{"compound": "CoLaSb₂", "space_group": "P4/nmm", "method": "PET-OMat-S (machine-learned potential)", "remark": "without LO-TO splitting", "highest phonon wavenumber at q = 0 (without LO–TO splitting) [cm-1]": 208}
{"compound": "ordered RbCl₀.₂₅Br₀.₇₅", "space_group": "Pm3̄m", "system": "uniaxial ε_[110] = +2.4%, ε_⊥ = 0", "method": "DFT-PBEsol", "remark": "without LO-TO splitting", "highest phonon wavenumber at q = 0 (without LO–TO splitting) [cm-1]": 96}
{"compound": "SnRu₂Zr", "space_group": "Fm3̄m", "method": "rev-vdW-DF2", "remark": "without LO-TO splitting", "highest phonon wavenumber at q = 0 (without LO–TO splitting) [cm-1]": 203}
{"compound": "MgGeN₂", "space_group": "R3m", "method": "rev-vdW-DF2", "remark": "without LO-TO splitting", "highest phonon wavenumber at q = 0 (without LO–TO splitting) [cm-1]": 817}
{"compound": "V₂RbCsN₄", "space_group": "F4̄3m", "system": "-2% strain applied along the [110] axis", "method": "DFT-PBEsol", "remark": "without LO-TO splitting", "highest phonon wavenumber at q = 0 (without LO–TO splitting) [cm-1]": 1065}
{"compound": "Cu₂SrSiSe₂Te₂", "space_group": "C2", "system": "with the lattice vectors of BaCu₂SiSe₂Te₂", "method": "DFT-r2SCAN", "remark": "without LO-TO splitting", "highest phonon wavenumber at q = 0 (without LO–TO splitting) [cm-1]": 392}
{"compound": "AuKCsAs", "space_group": "Ama2", "method": "DFT-PBEsol", "remark": "without LO-TO splitting", "highest phonon wavenumber at q = 0 (without LO–TO splitting) [cm-1]": 210}
{"compound": "TiHf₄Sc", "space_group": "Amm2", "system": "+1.2% (100) biaxial strain", "method": "PET-OMat-S (machine-learned potential)", "remark": "without LO-TO splitting", "highest phonon wavenumber at q = 0 (without LO–TO splitting) [cm-1]": 203}
{"compound": "InZnAg₂", "space_group": "Cmmm", "method": "DFT-r2SCAN", "remark": "without LO-TO splitting", "highest phonon wavenumber at q = 0 (without LO–TO splitting) [cm-1]": 170}
{"compound": "Fe₂LaSiP", "space_group": "I4mm", "method": "SevenNet-l3i5 (machine-learned potential)", "remark": "without LO-TO splitting", "highest phonon wavenumber at q = 0 (without LO–TO splitting) [cm-1]": 406}
{"compound": "Al₂MgSe₄", "space_group": "R3̄m", "method": "rVV10", "remark": "without LO-TO splitting", "highest phonon wavenumber at q = 0 (without LO–TO splitting) [cm-1]": 450}
{"compound": "Rh2Au3", "space_group": "I4/mmm", "method": "PET-OMat-S (machine-learned potential)", "remark": "without LO-TO splitting", "highest phonon wavenumber at q = 0 (without LO–TO splitting) [cm-1]": 193}
{"compound": "TaLaCa₂O₆", "space_group": "R3̄", "method": "DFT-r2SCAN", "remark": "without LO-TO splitting", "highest phonon wavenumber at q = 0 (without LO–TO splitting) [cm-1]": 764}
{"compound": "Sc2AlIn", "space_group": "Fm-3m", "method": "PET-OMat-S (machine-learned potential)", "remark": "without LO-TO splitting", "highest phonon wavenumber at q = 0 (without LO–TO splitting) [cm-1]": 242}
{"compound": "Ti₂CSi MAX phase", "system": "+1.5% equibiaxial strain in (0001), other strain components zero", "method": "PET-MAD-S 1.6 (machine-learned potential)", "remark": "without LO-TO splitting", "highest phonon wavenumber at q = 0 (without LO–TO splitting) [cm-1]": 574}
{"compound": "TiCr2", "space_group": "Fd-3m", "system": "+2.25% shear strain between [001] and [110]", "method": "DFT-PBEsol", "remark": "without LO-TO splitting", "highest phonon wavenumber at q = 0 (without LO–TO splitting) [cm-1]": 425}
{"compound": "Pd₃Cu", "space_group": "I4/mmm", "method": "DFT-HSE06", "remark": "without LO-TO splitting", "highest phonon wavenumber at q = 0 (without LO–TO splitting) [cm-1]": 220}
{"compound": "CdZn3SSe3", "space_group": "Cm", "method": "PET-OMat-S (machine-learned potential)", "remark": "without LO-TO splitting", "highest phonon wavenumber at q = 0 (without LO–TO splitting) [cm-1]": 278}
{"compound": "Hg₃MgSeTe₃", "space_group": "R3m", "system": "+1.6% (0001) biaxial strain", "method": "SOGGA", "remark": "without LO-TO splitting", "highest phonon wavenumber at q = 0 (without LO–TO splitting) [cm-1]": 253}
{"compound": "MgCd2PbSSe3", "space_group": "Pm", "method": "DFT (LDA)", "remark": "without LO-TO splitting", "highest phonon wavenumber at q = 0 (without LO–TO splitting) [cm-1]": 372}
{"compound": "TiHfSi", "space_group": "P4/nmm", "method": "DFT-r2SCAN", "remark": "without LO-TO splitting", "highest phonon wavenumber at q = 0 (without LO–TO splitting) [cm-1]": 364}
{"compound": "NaPt2Se3", "space_group": "R-3m", "method": "PET-OMAD-S+D3(BJ) (machine-learned potential)", "remark": "doubtful: it relaxed to a cell whose proportions differ from the given one's by over 8%; without LO-TO splitting", "highest phonon wavenumber at q = 0 (without LO–TO splitting) [cm-1]": 238}
{"compound": "Y₂Si", "space_group": "R3̄m", "method": "rev-vdW-DF2", "remark": "without LO-TO splitting", "highest phonon wavenumber at q = 0 (without LO–TO splitting) [cm-1]": 266}
{"compound": "CdSr₄O₅", "space_group": "I4/mmm", "method": "DFT-PBEsol", "remark": "without LO-TO splitting", "highest phonon wavenumber at q = 0 (without LO–TO splitting) [cm-1]": 516}